Calculated properties

When the aqueous conversion of [Zn(HPO4)(H2O)5] (octahedral, singlet, ligand bound by 1 phosphoryl O, protonated at phosphoryl O) to [Zn(HPO4)(H2O)3] (tetrahedral, singlet, ligand bound by 1 phosphoryl O, protonated at phosphoryl O) (balanced by liquid water; ligand, in any protonation state: phosphate) is calculated with LC-ωPBE-D3(BJ)/SMD//B3LYP-D4 with no outer waters (remark: not checked against measurements), the Gibbs energy change under standard-state conditions at 25 °C is 10.0 kJ mol⁻¹.
We ran PBE0-D3(BJ)/SMD//B3LYP-D4 with no outer waters on the aqueous conversion of [Co(NH3)5(H2O)]²⁺ (octahedral, quartet) to [Co(NH3)5(H2O)]²⁺ (octahedral, doublet) (remark: not checked against measurements) and found that its Gibbs energy change under standard-state conditions at 25 °C is 43.0 kJ mol⁻¹.
When the aqueous conversion of [RuO(HO2)(O2)(OH)(H2O)] (trigonal bipyramidal, triplet, ligand bound by 2 O, protonated at O) to [RuO(O2)2(H2O)3] (octahedral, triplet, ligand bound by 2 O) (balanced by liquid water; ligand, in any protonation state: peroxide) is calculated with LC-ωPBE-D3(BJ)/SMD//B3LYP-D4 with no outer waters (remark: not checked against measurements; a ligand is largely a radical, so the oxidation state is only formal), the Gibbs energy change under standard-state conditions at 25 °C is 22.0 kJ mol⁻¹.
We ran ωB97M-V/SMD//B3LYP-D4 with no outer waters on the aqueous conversion of [In(H2O)6]³⁺ (octahedral, singlet) to [In(H2O)7]³⁺ (capped trigonal prismatic, singlet) (balanced by liquid water) (remark: not checked against measurements) and found that its Gibbs energy change under standard-state conditions at 25 °C is 15.3 kJ mol⁻¹.
When the aqueous conversion of [Zn(C2H7NO)(OH)(H2O)]⁺ (distorted tetrahedral, singlet, ligand bound by 1 alcohol OH and 1 amine N, protonated at coordinated alcohol O) to [Zn(C2H7NO)(OH)(H2O)3]⁺ (trigonal bipyramidal, singlet, ligand bound by 1 amine N, protonated at alcohol O) (balanced by liquid water; ligand, in any protonation state: ethanolamine) is calculated with ωB97M-V/SMD//B3LYP-D4 with no outer waters (remark: not checked against measurements), the Gibbs energy change under standard-state conditions at 25 °C is 12.9 kJ mol⁻¹.
We ran ωB97M-V/SMD//B3LYP-D4 with no outer waters on the aqueous conversion of [Ca(SO4)(H2O)5] (distorted pentagonal bipyramidal, singlet, ligand bound by 2 sulfuryl O) to [Ca(SO4)(H2O)7] (square antiprismatic, singlet, ligand bound by 1 sulfuryl O) (balanced by liquid water; ligand, in any protonation state: sulfate) (remark: not checked against measurements) and found that its Gibbs energy change under standard-state conditions at 25 °C is 12.7 kJ mol⁻¹.
When the aqueous conversion of [Mn(HO2)3(H2O)3]⁻ (distorted octahedral, sextet, ligand bound by 2 O and 1 OH, protonated at O ×2 and coordinated O) to [Mn(HO2)2(H2O2)(OH)(H2O)]⁻ (trigonal bipyramidal, sextet, ligand bound by 2 O and 1 OH, protonated at O ×3 and coordinated O) (balanced by liquid water; ligand, in any protonation state: peroxide) is calculated with PBE0-D3(BJ)/SMD//B3LYP-D4 with no outer waters (remark: not checked against measurements), the Gibbs energy change under standard-state conditions at 25 °C is -14.3 kJ mol⁻¹.
We ran PBE0-D3(BJ)/SMD//B3LYP-D4 with no outer waters on the aqueous conversion of [Hf(C4H4O6)(H2O)6]²⁺ (square antiprismatic, singlet, ligand bound by 1 alcohol O and 1 carboxyl O, protonated at alcohol O and carboxyl O) to [Hf(C4H5O6)(OH)(H2O)6]²⁺ (dodecahedral, singlet, ligand bound by 1 carboxyl O, protonated at alcohol O ×2 and carboxyl O) (balanced by liquid water; ligand, in any protonation state: L-tartrate) (remark: not checked against measurements) and found that its Gibbs energy change under standard-state conditions at 25 °C is 21.4 kJ mol⁻¹.
We ran PBE0-D3(BJ)/SMD//B3LYP-D4 with no outer waters on the aqueous conversion of [Cu(NO3)(H2O)5]⁺ (octahedral, doublet, ligand bound by 1 O) to [Cu(NO3)(H2O)3]⁺ (square pyramidal, doublet, ligand bound by 2 O) (balanced by liquid water; ligand, in any protonation state: nitrate) (remark: not checked against measurements) and found that its Gibbs energy change under standard-state conditions at 25 °C is 6.6 kJ mol⁻¹.
When the aqueous conversion of [Bi(NH2OH)(H2O)7]³⁺ (dodecahedral, singlet, ligand bound by 1 O on N, protonated at amine N) to [Bi(NH2OH)(H2O)6]³⁺ (pentagonal bipyramidal, singlet, ligand bound by 1 O on N, protonated at amine N) (balanced by liquid water; ligand, in any protonation state: hydroxylamine) is calculated with r2SCAN-D4/SMD//B3LYP-D4 with no outer waters (remark: not checked against measurements), the Gibbs energy change under standard-state conditions at 25 °C is 10.3 kJ mol⁻¹.
When the aqueous conversion of [GaF3(OH)(H2O)2]⁻ (octahedral, singlet) to [GaF3(OH)(H2O)]⁻ (trigonal bipyramidal, singlet) (balanced by liquid water) is calculated with LC-ωPBE-D3(BJ)/SMD//B3LYP-D4 with no outer waters (remark: not checked against measurements), the Gibbs energy change under standard-state conditions at 25 °C is -29.3 kJ mol⁻¹.
We ran ωB97M-V/SMD//B3LYP-D4 with 12 explicit outer waters and a learned potential's vibrations on the aqueous conversion of [CeF3(OH)(H2O)2]⁻ (trigonal prismatic, doublet) to [CeF3(OH)(H2O)2]⁻ (octahedral, doublet) (remark: not checked against measurements; unsure by about 10 kJ/mol) and found that its Gibbs energy change under standard-state conditions at 25 °C is 7.0 kJ mol⁻¹.
We ran LC-ωPBE-D3(BJ)/SMD//B3LYP-D4 with no outer waters on the aqueous conversion of [Cu(NO3)(H2O)3] (tetrahedral, singlet, ligand bound by 1 O) to [Cu(NO3)(H2O)2] (T-shaped, singlet, ligand bound by 1 O) (balanced by liquid water; ligand, in any protonation state: nitrate) (remark: not checked against measurements) and found that its Gibbs energy change under standard-state conditions at 25 °C is -6.5 kJ mol⁻¹.
We ran ωB97M-V/SMD//B3LYP-D4 with no outer waters on the aqueous conversion of [CeF3(H2O)3] (distorted octahedral, doublet) to [CeF3(H2O)2] (trigonal bipyramidal, doublet) (mass-balanced with liquid-phase water) (remark: not checked against measurements) and found that its Gibbs energy change under standard-state conditions at 25 °C is -0.9 kJ mol⁻¹.
We ran LC-ωPBE-D3(BJ)/SMD//B3LYP-D4 with no outer waters on the aqueous conversion of [Sn(C6H5O7)(H2O)]⁻ (distorted seesaw, singlet, ligand bound by 1 alcohol O and 2 carboxyl O, protonated at carboxyl O) to [Sn(C6H5O7)]⁻ (trigonal pyramidal, singlet, ligand bound by 1 alcohol O and 2 carboxyl O, protonated at carboxyl O) (balanced by liquid water; ligand, in any protonation state: citrate) (remark: not checked against measurements) and found that its Gibbs energy change under standard-state conditions at 25 °C is -13.3 kJ mol⁻¹.
We ran LC-ωPBE-D3(BJ)/SMD//B3LYP-D4 with no outer waters on the aqueous conversion of [MnCl2(H2O)4] (octahedral, sextet) to [MnCl2(H2O)2] (tetrahedral, sextet) (mass-balanced with liquid-phase water) (remark: not checked against measurements) and found that its Gibbs energy change under standard-state conditions at 25 °C is -5.9 kJ mol⁻¹.